Computed values

GGA-PBEsol run on RbInAs (C2/m) finished: harmonic mean of the directional hole effective masses = 0.807 m_e, GH = 9.08 GPa, aggregate Young's modulus Y (VRH) = 24.26 GPa, ν_VRH = 0.336, longitudinal sound velocity vl (polycrystalline) = 2.798 km/s
GGA-PBEsol run on TaAuBr6 (#148), at 4 GPa (remark: doubtful) finished: harmonic mean of the directional hole effective masses = 0.440 m_e
r²SCAN run on In4N3P (#8), +1.6% biaxial strain in the (001) plane finished: volume per atom = 18 Å³/atom
GGA-PBEsol run on ordered Mg0.5Hg0.5S (#26) finished: average electron effective mass = 0.16 m_e